DFT results

Within DFT-PBEsol, an ordered alloy with W substituting for 1 of 8 Ti atoms in titanium nitride (space group No. 225) (neutral Ti7WN8 cell of symmetry Fm-3m, in tension along [100], other stresses relaxed) (remark: not checked against measurements; earlier instabilities weren't tested; the pure host has one before its peak; too small to tell from the k-mesh's error) is found to have a relative change in ideal tensile strength (ITS) compared with the undoped material of -0.8 %.